1. tetragonal SnSi2C3 (space group I-4m2, no. 119), neutral point defect C_i, supercell size: 30 atoms: r2SCAN net spin moment of the cell 1.926 μB, largest spin moment on one atom 0.310 μB
2. monoclinic GaAl3PSb3 (space group Pm, no. 6): PBEsol formation energy -0.17 eV per atom